Relaxed structures from a DFT study of N on As's site at the Ga core of the Lomer edge dislocation in GaAs (F-43m)

They can include metastable forms and reference structures, such as a clean host or a free molecule. Learned potentials proposed many of the starting structures, and made any amorphous part.

The defect in the dipole's cell (As279Ga280N), relaxed in r2SCAN:
560
Lattice="19.9079 -20.1493 -2.0116 19.9108 20.1493 1.9971 0 0 16.0337" pbc="T T T"
Ga 19.945 -18.006 -0.007
As 22.029 -16.569 -0.011
As 18.07 -16.513 -0.009
Ga 24.435 -12.296 -0.008
Ga 20.435 -12.249 -0.007
Ga 16.539 -12.135 -0.006
Ga 12.629 -11.974 -0.005
As 26.516 -10.902 -0.012
As 22.455 -10.823 -0.008
As 10.615 -10.668 -0.004
As 14.632 -10.669 -0.006
As 18.527 -10.75 -0.006
Ga 8.624 -6.667 -0.003
Ga 12.59 -6.657 -0.005
Ga 16.483 -6.546 -0.006
Ga 20.364 -6.477 -0.008
Ga 24.377 -6.477 -0.009
Ga 28.469 -6.39 -0.011
Ga 32.584 -6.388 -0.011
As 10.602 -5.349 -0.004
As 6.728 -5.207 -0.003
As 14.487 -5.199 -0.005
As 18.351 -5.033 -0.007
As 22.317 -5.032 -0.008
As 26.357 -4.984 -0.01
As 34.696 -4.98 -0.012
As 30.526 -4.864 -0.011
Ga 11.688 -1.088 -0.004
Ga 9.169 -0.998 -0.005
Ga 1.606 -0.752 -0.001
Ga 15.664 -0.808 -0.006
Ga 5.855 -0.663 -0.002
Ga 19.688 -0.741 -0.007
Ga 23.729 -0.703 -0.009
Ga 37.349 -0.7 -0.014
Ga 27.82 -0.625 -0.01
Ga 33.241 -0.623 -0.012
Ga 7.967 1.593 1.676
As 5.166 -2.152 1.948
As 6.238 3.387 1.936
As 19.55 -19.405 1.998
Ga 18.29 -15.096 1.996
Ga 22.26 -15.15 1.994
As 24.375 -13.787 1.972
As 20.33 -13.677 1.995
As 16.475 -13.516 1.998
Ga 18.522 -9.354 1.997
Ga 22.454 -9.376 1.996
Ga 26.503 -9.41 1.992
Ga 10.613 -9.323 1.999
Ga 14.618 -9.32 1.998
As 8.605 -8.008 2.001
As 12.616 -8 1.998
As 16.569 -7.921 1.996
As 20.47 -7.904 1.997
As 24.466 -7.941 1.994
As 28.513 -7.889 1.993
Ga 10.587 -3.966 1.958
Ga 6.84 -3.845 2.005
Ga 14.341 -3.812 1.98
Ga 18.149 -3.62 1.998
Ga 22.127 -3.6 1.996
Ga 26.221 -3.528 1.995
Ga 34.835 -3.524 1.992
Ga 30.526 -3.369 1.993
As 8.753 -2.442 1.965
As 12.393 -2.437 1.955
As 16.1 -2.202 1.996
As 20.044 -2.149 1.997
As 24.058 -2.123 1.996
As 37 -2.118 1.99
As 28.223 -2.029 1.994
As 32.831 -2.027 1.992
Ga 13.037 1.94 1.985
Ga 4.032 2.096 1.996
Ga 17.185 2.101 1.996
Ga 21.197 2.145 1.996
Ga 25.132 2.204 1.996
Ga 35.923 2.205 1.99
Ga 28.795 2.679 1.993
Ga 32.259 2.681 1.993
As 10.612 3.021 1.95
As 15.006 3.467 1.998
As 19.106 3.583 1.997
As 23.073 3.637 1.996
As 26.773 3.932 1.994
As 34.281 3.932 1.991
As 30.526 4.278 1.993
Ga 8.604 7.69 1.99
Ga 12.641 7.703 1.999
Ga 16.719 7.864 1.999
Ga 20.709 7.901 1.997
Ga 24.601 8.01 1.995
Ga 28.512 8.174 1.994
As 10.619 9.224 1.999
As 14.635 9.258 2
As 18.695 9.339 1.999
As 22.615 9.398 1.996
As 26.506 9.475 1.995
Ga 24.653 13.593 1.995
Ga 16.768 13.677 1.999
Ga 20.782 13.679 1.998
As 18.829 15.123 1.998
As 22.797 15.122 1.997
As 7.714 0.5 3.919
Ga 19.943 -18.004 4.002
As 22.039 -16.571 3.999
As 18.068 -16.51 4.002
Ga 20.437 -12.253 3.999
Ga 24.446 -12.32 3.985
Ga 16.541 -12.136 4.002
Ga 12.629 -11.973 4.003
As 26.517 -10.909 3.993
As 18.529 -10.751 4.001
As 22.465 -10.837 3.992
As 10.615 -10.666 4.004
As 14.634 -10.669 4.002
Ga 8.636 -6.656 3.998
Ga 12.576 -6.637 3.989
Ga 16.477 -6.541 3.994
Ga 20.365 -6.481 4.002
Ga 24.378 -6.481 3.999
Ga 28.469 -6.392 3.998
Ga 32.583 -6.39 3.997
As 10.595 -5.309 3.974
As 6.727 -5.211 4.003
As 14.482 -5.189 3.985
As 18.352 -5.036 4
As 22.318 -5.034 4
As 26.357 -4.986 3.999
As 34.695 -4.981 3.996
As 30.526 -4.865 3.997
Ga 9.386 -1.237 4.004
Ga 11.821 -1.215 4
Ga 5.544 -0.844 3.999
Ga 15.672 -0.81 4.001
Ga 1.541 -0.738 4.011
Ga 19.692 -0.743 4.001
Ga 23.73 -0.703 4
Ga 37.323 -0.699 3.996
Ga 27.82 -0.625 3.998
Ga 33.231 -0.624 3.996
As 13.481 0.543 3.987
As 3.674 0.687 4.003
As 17.558 0.696 4
As 21.59 0.742 4
As 25.625 0.814 4
As 35.428 0.816 3.994
As 29.283 1.341 3.998
As 31.769 1.343 3.997
Ga 10.617 4.566 3.959
Ga 6.444 4.84 3.978
Ga 14.84 4.906 3.999
Ga 18.891 5.007 4.001
Ga 22.856 5.054 4.001
Ga 26.683 5.306 3.998
Ga 34.372 5.307 3.996
Ga 30.528 5.579 3.997
As 8.597 6.175 3.989
As 12.648 6.184 3.993
As 16.802 6.411 4.003
As 20.819 6.477 4.001
As 24.669 6.632 3.999
As 28.518 6.839 3.998
As 32.536 6.84 3.996
Ga 10.618 10.73 4.002
Ga 14.645 10.746 4.004
Ga 18.694 10.784 4.003
Ga 22.617 10.793 3.999
Ga 26.517 10.821 4
As 16.68 12.216 4.004
As 24.567 12.223 3.998
As 12.631 12.262 4.004
As 20.678 12.255 4.001
Ga 19.021 16.554 4.001
Ga 23.014 16.558 3.977
As 21.107 18.008 4.001
As 19.549 -19.406 6.006
Ga 18.285 -15.092 6.006
Ga 22.253 -15.149 6.005
As 24.35 -13.759 6.003
As 20.325 -13.674 6.005
As 16.471 -13.511 6.008
Ga 18.521 -9.353 6.003
Ga 22.463 -9.391 6.003
Ga 26.503 -9.418 6.002
Ga 10.615 -9.319 6.006
Ga 14.614 -9.313 6.001
As 8.609 -8 6.004
As 12.613 -7.987 5.996
As 16.568 -7.917 5.999
As 20.477 -7.912 6.004
As 24.468 -7.946 6.003
As 28.512 -7.894 6.002
Ga 10.61 -4.012 6.004
Ga 6.84 -3.856 6.011
Ga 14.38 -3.849 6.004
Ga 18.159 -3.623 6.005
Ga 22.131 -3.601 6.004
Ga 26.222 -3.528 6.002
Ga 34.828 -3.525 6
Ga 30.524 -3.37 6.001
As 8.783 -2.499 6.012
As 12.434 -2.496 6.002
As 5.112 -2.214 6.014
As 16.111 -2.208 6.003
As 20.051 -2.15 6.005
As 24.061 -2.123 6.004
As 36.988 -2.12 5.999
As 28.223 -2.029 6.002
As 32.825 -2.028 6
Ga 8.184 1.905 5.963
Ga 13.06 1.901 6.001
Ga 4.041 2.084 6.008
Ga 17.186 2.098 6.005
Ga 21.197 2.144 6.005
Ga 25.132 2.205 6.005
Ga 35.92 2.205 5.999
Ga 28.793 2.681 6.002
Ga 32.258 2.682 6.001
As 10.619 3.084 5.997
As 6.234 3.444 6.005
As 15 3.465 6.005
As 19.104 3.584 6.006
As 23.072 3.638 6.005
As 26.771 3.933 6.003
As 34.28 3.934 6.001
As 30.525 4.279 6.002
Ga 8.605 7.686 6
Ga 12.631 7.691 6.001
Ga 16.716 7.862 6.006
Ga 20.707 7.901 6.005
Ga 24.601 8.011 6.004
Ga 28.513 8.175 6.002
As 10.617 9.22 6.005
As 14.628 9.25 6.005
As 18.693 9.337 6.006
As 22.614 9.399 6.004
As 26.506 9.476 6.004
Ga 24.647 13.595 6
Ga 16.768 13.677 6.007
Ga 20.788 13.687 5.999
As 18.828 15.123 6.005
As 22.803 15.135 5.989
Ga 19.943 -18.005 8.01
As 22.039 -16.571 8.01
As 18.068 -16.511 8.009
Ga 24.445 -12.32 8.021
Ga 20.434 -12.249 8.01
Ga 16.535 -12.129 8.011
Ga 12.629 -11.969 8.012
As 26.517 -10.908 8.012
As 22.463 -10.836 8.015
As 10.616 -10.659 8.013
As 14.629 -10.657 8.011
As 18.526 -10.746 8.011
Ga 8.635 -6.665 8.014
Ga 12.592 -6.658 8.011
Ga 16.49 -6.554 8.01
Ga 20.368 -6.482 8.006
Ga 24.379 -6.481 8.006
Ga 28.468 -6.393 8.006
Ga 32.581 -6.39 8.005
As 10.611 -5.344 8.012
As 6.726 -5.219 8.013
As 14.498 -5.209 8.011
As 18.356 -5.037 8.008
As 22.32 -5.035 8.008
As 26.358 -4.986 8.006
As 34.691 -4.982 8.004
As 30.524 -4.865 8.005
Ga 9.402 -1.226 8.012
Ga 11.836 -1.228 8.012
Ga 5.554 -0.82 8.015
Ga 15.683 -0.821 8.01
Ga 1.535 -0.746 8.016
Ga 19.696 -0.744 8.009
Ga 23.731 -0.703 8.008
Ga 37.32 -0.7 8.003
Ga 27.82 -0.625 8.007
Ga 33.229 -0.624 8.005
As 7.75 0.532 8.015
As 13.49 0.531 8.011
As 3.671 0.689 8.017
As 17.561 0.695 8.009
As 21.591 0.743 8.009
As 25.625 0.814 8.009
As 35.426 0.816 8.003
As 29.282 1.342 8.006
As 31.769 1.343 8.005
Ga 10.614 4.606 8.013
Ga 6.408 4.891 8.014
Ga 14.838 4.902 8.011
Ga 18.89 5.008 8.01
Ga 22.855 5.055 8.01
Ga 26.683 5.309 8.008
Ga 34.37 5.309 8.005
Ga 30.527 5.58 8.006
As 8.585 6.191 8.014
As 12.651 6.192 8.013
As 16.8 6.41 8.011
As 20.818 6.478 8.01
As 24.669 6.635 8.009
As 28.518 6.842 8.008
As 32.535 6.843 8.006
Ga 10.617 10.724 8.013
Ga 14.641 10.74 8.012
Ga 18.695 10.786 8.008
Ga 22.616 10.795 8.007
Ga 26.52 10.827 8.005
As 16.677 12.213 8.011
As 24.567 12.225 8.005
As 12.629 12.259 8.012
As 20.678 12.258 8.004
Ga 22.979 16.526 8.009
Ga 19.01 16.553 8.011
As 21.089 18.001 8.008
As 19.55 -19.406 10.013
Ga 18.289 -15.094 10.014
Ga 22.259 -15.149 10.015
As 24.374 -13.786 10.035
As 20.329 -13.675 10.014
As 16.474 -13.513 10.014
Ga 18.518 -9.35 10.017
Ga 22.454 -9.376 10.011
Ga 26.502 -9.41 10.013
Ga 10.615 -9.318 10.02
Ga 14.613 -9.312 10.021
As 8.609 -7.999 10.023
As 12.612 -7.986 10.027
As 16.566 -7.915 10.022
As 20.469 -7.903 10.013
As 24.465 -7.941 10.012
As 28.513 -7.889 10.011
Ga 10.611 -4.013 10.021
Ga 6.84 -3.857 10.016
Ga 14.38 -3.849 10.019
Ga 18.159 -3.623 10.013
Ga 22.131 -3.601 10.012
Ga 26.222 -3.528 10.01
Ga 34.828 -3.525 10.008
Ga 30.524 -3.369 10.009
As 8.783 -2.5 10.011
As 12.434 -2.497 10.023
As 5.112 -2.213 10.017
As 16.111 -2.208 10.017
As 20.051 -2.15 10.014
As 24.06 -2.124 10.012
As 36.989 -2.12 10.007
As 28.223 -2.03 10.01
As 32.826 -2.028 10.009
Ga 13.061 1.901 10.021
Ga 4.042 2.084 10.025
Ga 17.186 2.097 10.014
Ga 21.197 2.144 10.013
Ga 25.132 2.204 10.013
Ga 35.92 2.205 10.007
Ga 28.793 2.681 10.011
Ga 32.258 2.681 10.009
As 10.618 3.084 10.029
As 6.234 3.445 10.024
As 15 3.465 10.017
As 19.104 3.584 10.014
As 23.072 3.637 10.013
As 26.771 3.933 10.011
As 34.28 3.934 10.009
As 30.525 4.278 10.01
Ga 8.604 7.687 10.027
Ga 12.631 7.691 10.025
Ga 16.717 7.864 10.016
Ga 20.708 7.903 10.014
Ga 24.603 8.016 10.012
Ga 28.514 8.18 10.011
As 10.617 9.221 10.021
As 14.629 9.251 10.019
As 18.695 9.341 10.015
As 22.615 9.402 10.012
As 26.509 9.483 10.012
Ga 24.644 13.59 10.012
Ga 16.765 13.676 10.015
Ga 20.775 13.674 10.014
As 18.822 15.12 10.014
As 22.784 15.113 10.013
Ga 8.184 1.907 10.067
Ga 19.945 -18.005 12.017
As 22.029 -16.568 12.019
As 18.069 -16.512 12.019
Ga 24.435 -12.296 12.015
Ga 20.434 -12.248 12.017
Ga 16.539 -12.135 12.019
Ga 12.628 -11.973 12.02
As 26.516 -10.902 12.017
As 22.454 -10.822 12.015
As 10.615 -10.665 12.021
As 14.632 -10.668 12.02
As 18.526 -10.749 12.019
Ga 8.636 -6.656 12.029
Ga 12.575 -6.637 12.034
Ga 16.476 -6.541 12.029
Ga 20.363 -6.478 12.017
Ga 24.377 -6.477 12.015
Ga 28.469 -6.39 12.015
Ga 32.584 -6.388 12.014
As 6.727 -5.211 12.024
As 14.481 -5.188 12.039
As 18.35 -5.034 12.02
As 22.317 -5.033 12.017
As 26.357 -4.984 12.015
As 34.696 -4.98 12.014
As 30.526 -4.863 12.014
Ga 9.387 -1.238 12.019
Ga 11.822 -1.216 12.024
Ga 5.545 -0.844 12.031
Ga 15.672 -0.811 12.02
Ga 1.541 -0.738 12.022
Ga 19.692 -0.743 12.018
Ga 23.73 -0.703 12.016
Ga 37.323 -0.7 12.011
Ga 27.82 -0.625 12.015
Ga 33.231 -0.624 12.013
As 13.481 0.542 12.034
As 3.675 0.687 12.031
As 17.558 0.696 12.018
As 21.59 0.742 12.017
As 25.625 0.814 12.017
As 35.428 0.816 12.011
As 29.283 1.341 12.014
As 31.769 1.342 12.013
Ga 14.84 4.906 12.024
Ga 18.891 5.008 12.019
Ga 22.856 5.055 12.017
Ga 26.684 5.308 12.015
Ga 34.371 5.308 12.013
Ga 30.528 5.58 12.013
As 8.597 6.175 12.038
As 12.647 6.183 12.033
As 16.803 6.411 12.019
As 20.819 6.479 12.018
As 24.67 6.634 12.015
As 28.519 6.842 12.014
As 32.536 6.842 12.012
Ga 10.618 10.73 12.024
Ga 14.645 10.747 12.02
Ga 18.695 10.786 12.021
Ga 22.617 10.795 12.018
Ga 26.52 10.828 12.019
As 16.68 12.217 12.02
As 24.567 12.225 12.018
As 12.631 12.262 12.021
As 20.678 12.258 12.023
Ga 22.979 16.526 12.018
Ga 19.01 16.553 12.018
As 21.089 18.001 12.019
As 10.595 -5.308 12.052
As 7.716 0.501 12.111
Ga 10.614 4.565 12.068
Ga 6.443 4.84 12.051
As 19.604 -19.412 14.022
Ga 18.285 -15.094 14.022
Ga 22.249 -15.144 14.021
As 20.322 -13.672 14.021
As 24.341 -13.744 14.02
As 16.472 -13.514 14.023
Ga 18.522 -9.353 14.023
Ga 22.454 -9.375 14.021
Ga 26.502 -9.408 14.019
Ga 10.613 -9.323 14.027
Ga 14.618 -9.32 14.024
As 8.605 -8.008 14.026
As 12.616 -8 14.025
As 16.569 -7.92 14.026
As 20.47 -7.903 14.022
As 24.465 -7.939 14.02
As 28.513 -7.888 14.019
Ga 6.84 -3.845 14.022
Ga 14.341 -3.812 14.044
Ga 18.149 -3.619 14.022
Ga 22.126 -3.599 14.021
Ga 26.221 -3.527 14.019
Ga 34.835 -3.524 14.018
Ga 30.526 -3.369 14.019
As 16.1 -2.202 14.025
As 20.044 -2.149 14.023
As 24.058 -2.123 14.021
As 37 -2.118 14.017
As 28.223 -2.029 14.019
As 32.831 -2.027 14.018
Ga 13.037 1.937 14.038
Ga 4.033 2.097 14.037
Ga 17.185 2.101 14.022
Ga 21.197 2.145 14.021
Ga 25.132 2.204 14.021
Ga 35.922 2.205 14.015
Ga 28.795 2.68 14.019
Ga 32.259 2.681 14.017
As 15.005 3.467 14.024
As 19.105 3.584 14.022
As 23.073 3.637 14.021
As 26.773 3.932 14.019
As 34.281 3.933 14.017
As 30.526 4.278 14.018
Ga 8.604 7.69 14.037
Ga 12.641 7.703 14.026
Ga 16.718 7.864 14.023
Ga 20.709 7.901 14.022
Ga 24.601 8.011 14.02
Ga 28.513 8.175 14.019
As 10.618 9.224 14.027
As 14.635 9.258 14.024
As 18.695 9.339 14.024
As 22.615 9.399 14.021
As 26.507 9.476 14.019
Ga 24.647 13.594 14.023
Ga 16.769 13.678 14.025
Ga 20.788 13.687 14.03
As 18.829 15.123 14.024
As 22.803 15.135 14.037
Ga 10.588 -3.966 14.068
As 8.754 -2.442 14.059
As 12.393 -2.437 14.07
As 5.166 -2.152 14.082
As 10.607 3.018 14.079
As 6.24 3.386 14.092
Ga 7.979 1.599 14.352
N 7.714 0.464 16.031
As 13.479 0.551 16.029
As 3.798 0.682 16.033
As 17.553 0.697 16.026
As 21.588 0.742 16.025
As 25.625 0.814 16.025
As 35.447 0.814 16.019
As 29.286 1.339 16.023
As 31.775 1.343 16.022
Ga 10.662 4.586 16.031
Ga 6.392 4.905 16.03
Ga 14.846 4.908 16.028
Ga 18.893 5.007 16.027
Ga 22.857 5.054 16.026
Ga 26.683 5.306 16.023
Ga 34.37 5.307 16.021
Ga 30.527 5.578 16.022
As 8.596 6.174 16.031
As 12.665 6.205 16.029
As 16.807 6.413 16.028
As 20.821 6.478 16.026
As 24.67 6.633 16.024
As 28.518 6.839 16.023
As 32.535 6.84 16.021
Ga 10.619 10.732 16.03
Ga 14.646 10.748 16.029
Ga 18.695 10.784 16.028
Ga 22.617 10.793 16.026
Ga 26.517 10.821 16.024
As 16.681 12.217 16.028
As 24.568 12.223 16.025
As 12.632 12.264 16.029
As 20.678 12.255 16.027
Ga 19.021 16.554 16.029
Ga 23.013 16.558 16.05
As 21.107 18.008 16.026
